At the DFT-LDA level, Nb6AlIn (Pm-3) (remark: doubtful: it includes the strain energy of another functional's geometry) shows a ΔH_mix relative to Nb3Al (Pm-3n) and Nb3In (Pm-3n) of -3.891 meV atom⁻¹.